Compound & Space group & Functional & Remark & Highest-frequency Γ mode without LO–TO splitting [cm-1] \\
\hline
RbKHgP & P63mc & r²SCAN & without LO-TO splitting & 142 \\
Sr2PdPtSb2 & Pc & MACE-MPA-0 (machine-learned potential) & without LO-TO splitting & 171 \\